Computed values

Q: What does r2SCAN give for the (101) surface of FePt2Cu (P4/mmm)?
A: The surface energy is 2.15 J/m².